rev-vdW-DF2 run on otherwise H-covered Si(001)-2×1, band of the antisymmetric deformation of SiH3 bonded to Ge (2 modes per cell) at the reacting site after the step SiH4(g) → SiH3* + H* (at the two atoms of one dimer (bare Si and bare Ge)), 2.4 nm² cell (remark: the product may have lower forms) finished: intensity-weighted mean harmonic frequency = 907 cm-1